formula & system & functional & remark & result \\
\hline
a-HfO₂ with a surface OH coverage of 6.7 per nm² & reaction HfCl4 → HfCl3* + Cl* at a full inhibitor layer of HCOOH (bound by HCOOH + OH* → CHO2* + H2O; 6.7 per nm²), 1.19 nm² surface unit cell & optB88-vdW//r2SCAN+rVV10 & not checked against measurements; from a constrained structure, not a true saddle; one patch of a glass that a learned potential made; other bonds change too & apparent barrier (transition state vs. separated reactants) 0.71 eV; barrier height measured from the adsorbed state 1.93 eV; shift of the transition-state energy by the inhibitor, inhibited less uninhibited surface, each at its best site 2.71 eV \\
clean (100)-oriented TiN surface & full inhibitor layer of octylphosphonic acid (bound by OctPO3H2 → PC8H18O3* + ½ H2), 5.0 molecules per nm² in a 1.78 nm² surface cell & r2SCAN+rVV10 & its electronic state is in doubt; the layer may not be full & largest opening diameter after removal of the most weakly bound molecule 0.0 Å; fractional surface coverage by the molecules' van der Waals spheres 1; diameter of the largest pinhole in the layer 0.3 Å; mean molecular height above the surface, measured to the topmost atom 13.1 Å \\
a-SiO₂ with a surface OH coverage of 4.1 per nm² & reaction O-[C3H9Si]* + Ru(acac)2(CO)2 → O-Ru(acac)(CO)2* + [C3H9Si]acac (Ru(acac)2(CO)2 = bis(acetylacetonato)dicarbonylruthenium) at a full inhibitor layer of (dimethylamino)trimethylsilane (bound by SiMe3(NMe2) + H* → SiC3H9* + C2H7N; 2.8 per nm²), less one molecule per cell,, 1.45 nm² slab cell, gas phase at 10 Pa & transition-state theory on r2SCAN+rVV10 & not checked against measurements; a higher saddle may lie on the way; crowded by its periodic images; one patch of a glass that a learned potential made; the slab has a lower form; with estimated vibrations & base-10 logarithm of the Arrhenius A factor for reaction from the adsorbed precursor state in s⁻¹ at 250 °C 11.1; log10 of the first-order rate constant for reaction of the adsorbed species, in s⁻¹, at 250 °C -18.1 \\
(110) face of tungsten with a half monolayer of atomic oxygen adsorbed in threefold hollow positions (2×1 periodicity) & reaction MoOCl4 → MoOCl3* + Cl*, 1.13 nm² slab cell, gas phase at 10 Pa & transition-state theory on optB88-vdW//r2SCAN+rVV10 & r2SCAN+rVV10 missed its lab check on sticking probabilities; a structure isn't fully relaxed; includes a rearrangement of the surface; with estimated vibrations & Arrhenius activation energy of the surface reaction starting from the adsorbed state at 250 °C 0.06 eV; log10 of the first-order rate constant for reaction of the adsorbed species, in s⁻¹, at 250 °C 12.5 \\